Ir(cycloocta-1,5-diene)(C5H5)_ads + O_ads → Ir(cyclo[CCH2CH2CHCHCH2CH2CH])(C5H5)_ads + OH_ads on the (111) facet of iridium, cod: 1,5-cyclooctadiene by harmonic transition-state theory on rev-vdW-DF2 (remark: this method missed its lab check on barriers; an adsorbate's ring lies on the surface, and has nearly left its metal; a lower path, on which other bonds change too, may exist) => log10 of the backward rate constant in s⁻¹ (300 °C, per site at unit coverages) -12.0
reaction Rh(EtCp)(CO)2* + H* → Rh(CO)2* + EtCpH* on Rh(111), EtCpH: 1-ethylcyclopentadiene by harmonic transition-state theory on optB88-vdW//rev-vdW-DF2 (remark: the same calculation in rev-vdW-DF2 missed its lab check on barriers; a ligand is bound by another atom than usual; the path may rise further; only an estimate, as no saddle converged) => log10 of the backward rate constant in s⁻¹ (300 °C, per site at unit coverages) 4.3